| crystal | theory | ΔS$_r$(T = 298 K, P = 1 bar) [J/(mol K)] | ΔZPE_rxn [kJ mol⁻¹] |
|---|---|---|---|
| gas-phase proton-transfer reaction Ti(OH)$_3$Br + H$_2$O → Ti(OH)$_4$ + HBr | ωB97X-D3(BJ) | -4.5 | -8.9 |
| gas-phase silylation Ru(C2H5)Cp(CO)2 + SiH2Cl2 → Ru(SiHCl2)Cp(CO)2 + C2H6 | ωB97X-D3(BJ) | -25.8 | 5.7 |